Calculated properties

a-In–Ga–Zn–O with cation ratio In:Ga:Zn = 2:1:1, In atom (bonded to 5 O; 3.89 Å from the defect) at an O vacancy (charge +2; the missing O was bonded to 1 In, 1 Ga and 2 Zn; nearest metals Zn at 1.9 Å, Ga at 2.0 Å, In at 2.0 Å, Zn at 2.7 Å and Zn at 3.7 Å) / r²SCAN (remark: not checked against measurements; a learned potential made the glass; includes a lasting rearrangement of the glass; without the cell's charged background, about 0.2 eV higher per unit of positive charge; with the core hole its sign may differ) / initial-state In 1s binding energy relative to the average for indium in the defect-free film 0.11 eV / ΔE_B(In 1s, initial state) with respect to the same site in the defect-free cell 0.52 eV
a-C:H (36 at.% H, C₉₆H₅₄), one CO molecule, most favorable site in one cell, center to nearest glass atom 2.67 Å before insertion, shortest contact after insertion 2.52 Å for O–H / rev-vdW-DF2 on r2SCAN+rVV10 geometries (remark: not checked against measurements; the glass is a bond-switching model; for the intact gas, which may also react with the glass) / E(host + dissolved gas) − E(host) − E(free gas) -0.35 eV
bare RuAl(110), Zn atom (bonded to 2 C, and to 2 Ru of the surface) of intact adsorbed ZnMe2, coverage 1.00 per nm² / PBEsol ΔSCF on r2SCAN+rVV10 geometries (remark: its lab check passed, but had no case like this; its calibration, in a metal, may not carry over; at best metastable, as a reacted form is lower) / Zn 2p3/2 core-level binding energy (CLBE, Fermi-level reference, aligned to one measured peak) 1021.30 eV
gas-phase reaction Al(C2H5)2Cl → Al(C2H5)(CH2)Cl + CH3 / a collision-limit estimate on ωB97M-V//PBE0-D3(BJ) with Lindemann falloff (remark: not checked against measurements) / upper-limit log10 k (k in s⁻¹) at 300 °C with 100 Pa of N₂ as bath gas -12.5